Computed values

Compound & Space group & System & Method & Remark & Result \\
\hline
bulk GaF3 & R-3c & etch reaction GaF3(s) + TMEDA(g) → GaF3(TMEDA)(g) (TMEDA = tetramethylethylenediamine) & r2SCAN+rVV10 & - & net reaction energy per atom removed 0.56 eV \\
O vacancy with added H near the amorphous Al2O3/amorphous InGaZn4O7 interface & - & 2.2 Å into the a-InGaZn4O7 from interface 1 & r2SCAN & one site in one model; the passivant doesn't stay bonded at the defect; not checked against measurements & binding energy (positive if bound) relative to interstitial H 6.9 Å into the amorphous InGaZn4O7, Fermi level at the CBM of amorphous InGaZn4O7 -0.37 eV \\
cation–anion codoped Pca2₁ Hf0.5Zr0.5O2 (Y on 3.12% of cation sites, H on 1.56% of anion sites) & - & zero stress, one Zr16Hf15YO63H special quasirandom structure (SQS) & PBEsol & not checked against measurements & unit-cell parameter a 5.245 Å; cell length b 5.042 Å; c 5.067 Å \\
the aqueous oxidation of the Si-H bond of Si(OSiH3)3-H (a cluster model of silicon's native oxide) by H2O2 with NH3 & - & 3 further explicit waters, etchant at 1 mol/L, its parts already together, multistep oxidation & LC-ωPBE-D3(BJ)/SMD//B3LYP-D4 & this method missed its lab check; the change with temperature is unreliable & log10(k_Eyring/s⁻¹) per bond at 80 °C with 1 mol/L pre-associated etchant -5.1 \\
amorphous In-Ga-Zn-O (In:Ga:Zn = 10:1:1) & - & Zn atom (bonded to 5 O; 2.16 Å from the defect) at an O vacancy (charge +2; the missing O was bonded to 2 In and 1 Zn; nearest metals In at 2.1 Å, Zn at 2.2 Å, In at 2.6 Å, In at 3.3 Å and In at 3.4 Å) & LAK on r2SCAN geometries & such values missed their lab check; a learned potential made the glass & QCC C_Q for Zn-67 20.5 MHz \\
Si-Si oxidation by HO2⁻(aq) at SiF2-Si (edge of H-passivated Si10 cage, Si(100) cluster model) & - & 3 additional explicit water molecules, 1 M etchant, stepwise oxidation & ωB97M-V/SMD//B3LYP-D4 & this method missed its lab check; no saddle was found, so a constrained structure stands in for it & TS1 electronic energy relative to the free reactants (Si-O bond forms) -36.5 kJ/mol \\
single H atom on a pristine freestanding hexagonal SiO2 bilayer & - & - & HSE06-D3(BJ) on r2SCAN+rVV10 geometries & r2SCAN+rVV10 missed the one such barrier measured; partly strain, at r2SCAN+rVV10's lattice constant & energy barrier for passing through the sheet from the landing site 0.08 eV; ETS for permeation (relative to the free atom) 0.05 eV; barrier to pass through the sheet from its deepest site 0.15 eV; energy relative to ½ H2 (at the transition state for passing through) 2.31 eV \\
α-quartz silicon dioxide & - & P_Si-Va_O, charge 0, spin 1/2, about C1 symmetry, nucleus: P with 3 O at 1.60 to 1.64 Å, part of the defect, 2.62 Å from the atom with the most spin & PBEsol on HSE06 geometries & - & Voronoi atomic spin population ρ 0.287 electrons \\
6-atom palladium nucleus on the clean α-Al2O3(0001) surface & - & without surface reaction & HSE06+D3(BJ)//r2SCAN+rVV10 & the same calculation in r2SCAN+rVV10 missed its lab check; the flat form isn't level & energy of the heaped or upright form less the flat-lying form 0.04 eV \\
amorphous indium zinc oxide with an atomic In:Zn ratio of 1:1 & - & O atom (bonded to 3 In and 1 Zn; 3.05 Å from the defect) at an O vacancy (charge +2; the missing O was bonded to 2 In and 1 Zn; nearest metals In at 2.0 Å, In at 2.1 Å, Zn at 2.8 Å, Zn at 3.3 Å and Zn at 3.5 Å) & LAK on r2SCAN geometries & such values missed their lab check; a learned potential made the glass; the sign means little, as η is near 1 & NQCC C_Q for ¹⁷O -2.30 MHz \\
amorphous Si3N4, surface groups: 4.3 NH2/nm² + 4.3 NH/nm² & - & reaction N-H* + Ru(EtCp)2 → N-Ru(EtCp)* + EtCpH (Ru(EtCp)2 = bis(ethylcyclopentadienyl)ruthenium) at a full inhibitor layer of butyltrihydroxysilane (bound by Si(nBu)(OH)3 + NH2* → SiC4H11O3* + NH3; 3.4 per nm²), less one molecule per cell,, surface cell area 1.16 nm² & HSE06-D3(BJ)//r2SCAN+rVV10 & not checked against measurements; an unconfirmed saddle; its edge-sharing tetrahedra may be unusually reactive; one patch of a glass that a learned potential made; the reference layer relaxed to a lower form; the slab has a lower form & saddle-point energy relative to the isolated reactants 2.60 eV; activation energy Ea referenced to the adsorbed state 3.89 eV; transition-state destabilization by the inhibitor (positive if raised), inhibited minus uninhibited surface at their respective best sites 0.93 eV \\
V_O(2H) in amorphous InGaZnO4 obtained with a 270 K/ps quench & - & mean value over the sites & HSE06 (relaxed in HSE06) + transition-state theory with r2SCAN prefactors & a learned potential made the glass; not checked against measurements; a larger cell would probably lower r2SCAN's barrier at some sites & log10 of the lowest-barrier hop rate per second, two H on metals → H2, charge 0, 100 °C -8.4; log10 of the lowest-barrier hop rate per second, two H on metals → H2, charge 0, 250 °C -2.1; log10 of the lowest-barrier hop rate per second, two H on metals → H2, charge 0, 400 °C 1.4 \\
amorphous In-Ga-Zn-O (In:Ga:Zn = 2:1:1) & - & Zn atom (bonded to 3 O; to 4 O without the defect; 1.79 Å from the defect) at an O vacancy (charge 0; the missing O was bonded to 3 In and 1 Zn; nearest metals Zn at 1.8 Å, In at 1.9 Å, In at 2.1 Å, In at 2.2 Å and In at 3.6 Å) & r2SCAN & such values missed their lab check; a learned potential made the glass; includes a lasting rearrangement of the glass & QCC C_Q for Zn-67 -18.7 MHz; η (EFG) 0.60 \\
amorphous In-Ga-Zn oxide (In:Ga:Zn = 1:4:1) & - & O atom (bonded to 2 Ga and 1 Zn; 3.02 Å from the defect) at an O vacancy (charge 0; the missing O was bonded to 3 Ga; nearest metals Ga at 1.6 Å, Ga at 1.7 Å, Ga at 2.4 Å, Ga at 2.8 Å and Ga at 3.2 Å) & LAK on r2SCAN geometries & such values missed their lab check; a learned potential made the glass & NQCC C_Q for ¹⁷O 5.04 MHz \\
antimony-doped 4H-SiC (P6_3mc) containing 1.3×10²¹ cm⁻³ of substitutional Sb_C (2.78% of that sublattice) & - & r2SCAN cell dimensions of the dopant-free crystal, periodic neutral dopants, h site 4-fold coordinated by Si, local point group 3m, spin-orbit effects excluded & LAK on r2SCAN geometries & the same calculation in HSE06 missed its lab check; another form is close in energy, and other methods may prefer it & c-axis optical effective mass of the undoped host at the same electron density in the rigid-band approximation 0.707 m_e; basal-plane (⊥ c) electron conductivity mass of the pristine host under equivalent rigid-band n-type doping 0.387 m_e \\
GeS2 in the amorphous state & - & reaction Ge-S + H2O → Ge-OH + H-S of one molecule with one Ge-S bond, single reaction site picked for a low TS: breaking bond 2.15 Å, first shell of attacked Ge 3 S, first shell of leaving S 2 Ge, angle at leaving atom 105° & rev-vdW-DF2 on r2SCAN+rVV10 geometries & not checked against measurements; a learned potential made the glass & energy of the molecular precursor state relative to the gas-phase molecule plus the empty glass -1.22 eV \\
an extra Cl atom in amorphous WN & - & mean over cells, without zero-point energy & r2SCAN & not checked against measurements; a most stable site has a host atom moved to another place, and a lower one may have been missed; the glass itself settled at a site, which makes this unsure; a learned potential made the glass & solution energy per atom at the most stable site relative to Cl2 gas -0.06 eV \\
electron-attachment-induced cleavage of vapor-phase (CH2SiH3)2 into neutral SiH3CHCH2SiH3 and the atomic hydrogen anion & - & parent molecule: 1,4-disilabutane & B2GP-PLYP-D3(BJ)//ωB97X-D3(BJ) & not checked against measurements & thermochemical threshold Eth(0 K) 3.42 eV \\
the reaction Ru(acac)(CO)* → Ru(CO)* + acac* on Ru(10-15) & - & acac: acetylacetonate & RPBE//rev-vdW-DF2 & this method puts whole depositions too far uphill & energy change of the surface reaction, each species adsorbed on its own -0.32 eV \\
gas-phase reaction MoCl5(PMe3) → MoCl5 + PMe3 & - & - & r2SCAN-D4//PBE0-D3(BJ) & this method missed its lab check & BDE_298 133.7 kJ/mol \\
diamond cubic Si & Fd-3m & Be on Si's site, net spin 0 μB at charge 0 and 1 μB at charge -1 & HSE06 & the spin is unsure; other motions may carry the capture; depends on the cell's size; such barriers missed their lab check, and real ones can be far lower & Marcus barrier height for hole trapping at the defect with charge -1 0.05 eV \\
gas-phase reaction Mg(acac)2(NHMe2) → Mg(acac)2 + HNMe2 & - & acac: acetylacetonato & ωB97M-V//PBE0-D3(BJ) & not checked against measurements & BDE_298 66.9 kJ/mol; Gibbs free energy of reaction at 298 K and 1 bar 23 kJ/mol; Gibbs free energy of reaction at 500 K and 1 bar -10 kJ/mol; Gibbs free energy of reaction at 700 K and 1 bar -42 kJ/mol \\
solid Zn(hfac)2 & - & C2/c molecular crystal, primitive cell of 4 formula units, disorder represented by an ordered model & r2SCAN-D4//rev-vdW-DF2 & the same calculation in rev-vdW-DF2 missed its lab check on differences between like compounds & vibrationless sublimation energy Δ_subE at 0 K 113.8 kJ/mol; ΔH_sub(298 K) 108.1 kJ/mol; D4 London dispersion contribution to the sublimation energy (no vibrations) 63.4 kJ/mol \\
clean tungsten (110) surface & - & reaction Hf(OtBu)4 → C16H35HfO4* + H* (by C-H scission; Hf(OtBu)4 = tetrakis(tert-butoxo)hafnium) at a full inhibitor layer of 3-hexyne (bound by hexyne → C6H9* + ½ H2; 3.4 per nm²), less one molecule per cell,, in-plane cell area 1.48 nm², pressure of the gas 10 Pa & transition-state theory on rev-vdW-DF2//r2SCAN+rVV10 & not checked against measurements; an unconfirmed saddle; assumes that the H is carried off; its electronic state is in doubt; with estimated vibrations & log10 of the net rate per site in s⁻¹ at 150 °C, ignoring competing reactions -8.6; log10 of the net rate per site in s⁻¹ at 250 °C, ignoring competing reactions -8.4; log10 of the net rate per site in s⁻¹ at 350 °C, ignoring competing reactions -8.2 \\